compound	system	functional	remark	result
H-saturated Si(001)-(2×1) with in-plane strain ε_xx = ε_yy = −3.0%	neutral Sb atom on Si's site, calculated in a cell of 2.22 square nanometers	HSE06-D3(BJ)//r2SCAN+rVV10	r2SCAN+rVV10 missed its lab check; a state is metallic, and so sensitive to the k-mesh; its electronic state is in doubt	segregation energy from the ninth atomic layer to the top atomic layer (negative if favourable) 0.44 eV; segregation energy from the ninth atomic layer to the second atomic layer (negative if favourable) 0.10 eV; segregation energy from the ninth atomic layer to the third atomic layer (between the dimer rows) (negative if favourable) 0.07 eV; segregation energy from the ninth atomic layer to the third atomic layer (under a dimer row) (negative if favourable) 0.13 eV; segregation energy from the ninth atomic layer to the fourth atomic layer (between the dimer rows) (negative if favourable) -0.03 eV; segregation energy from the ninth atomic layer to the fourth atomic layer (under a dimer row) (negative if favourable) 0.15 eV
clean Si(001)-2×1, strained by −1.5% in its plane	neutral C atom on Si's site, calculated in a cell of 2.29 square nanometers	HSE06-D3(BJ)//r2SCAN+rVV10	r2SCAN+rVV10 missed its lab check	segregation energy from the ninth atomic layer to the top atomic layer (negative if favourable) -0.62 eV; segregation energy from the ninth atomic layer to the second atomic layer (negative if favourable) -0.10 eV; segregation energy from the ninth atomic layer to the third atomic layer (between the dimer rows) (negative if favourable) 0.39 eV; segregation energy from the ninth atomic layer to the third atomic layer (under a dimer row) (negative if favourable) -0.60 eV; segregation energy from the ninth atomic layer to the fourth atomic layer (between the dimer rows) (negative if favourable) 0.32 eV; segregation energy from the ninth atomic layer to the fourth atomic layer (under a dimer row) (negative if favourable) -0.66 eV
Cl-covered Ge(001)-2×1	neutral Si atom on Ge's site, 1.28 nm² cell	RPBE//r2SCAN+rVV10	r2SCAN+rVV10 missed its lab check	surface-layer segregation energy, referenced to the ninth layer, negative if favourable -0.31 eV; layer-9-to-layer-2 segregation energy, negative values favour segregation 0.02 eV; E_seg(9→3), inter-row site, negative = favourable 0.03 eV; E_seg(9→3), site below a dimer row, negative = favourable -0.03 eV; energy change on moving the atom from the ninth to the fourth layer, between dimer rows 0.04 eV; segregation energy from the ninth to the fourth atomic layer (under a dimer row), negative if favourable -0.04 eV
clean silicon (001) surface with a 2×1 reconstruction	neutral Ga atom on Si's site, cell cross-section 2.36 nm² parallel to the surface	RPBE//r2SCAN+rVV10	r2SCAN+rVV10 missed its lab check; may include the trapping of the dopant's carrier	surface-layer segregation energy, referenced to the ninth layer, negative if favourable -1.10 eV; layer-9-to-layer-2 segregation energy, negative values favour segregation -0.47 eV; E_seg(9→3), inter-row site, negative = favourable -0.32 eV; E_seg(9→3), site below a dimer row, negative = favourable -0.51 eV; energy change on moving the atom from the ninth to the fourth layer, between dimer rows -0.17 eV; layer-9-to-layer-6 segregation energy, negative values favour segregation 0.00 eV